monoclinic CSi5 (#12) by GGA-PBE => density 2.448 g/cm³, mean distance to the nearest neighbour 2.116 Å, lattice constant a 15.70 Å, lattice constant b 3.722 Å, lattice constant c 7.298 Å, β of the conventional cell 104.0 °
orthorhombic Au4PbSiP2Sb2 (#38) by GGA-PBEsol => density 9.652 g/cm³, mean distance to the nearest neighbour 2.417 Å, lattice constant a 10.81 Å, lattice constant b 3.566 Å, lattice constant c 11.86 Å, mean distance from Pb to its nearest neighbour 2.969 Å
orthorhombic ordered Sn0.5Ge0.5Se0.5S0.5 (#38) by GGA-PBEsol => density 5.457 g/cm³, mean distance to the nearest neighbour 2.670 Å, lattice constant a 5.701 Å, lattice constant b 5.682 Å, lattice constant c 17.04 Å, mean distance from S to its 6 nearest neighbours 2.817 Å
orthorhombic hafnium niobium tantalum silicide HfNbTa4Si12 (#23) by r²SCAN => density 8.375 g/cm³, mean distance to the nearest neighbour 2.574 Å, lattice constant a 4.812 Å, lattice constant b 8.315 Å, lattice constant c 13.21 Å, mean distance from Hf to its 10 nearest neighbours 2.729 Å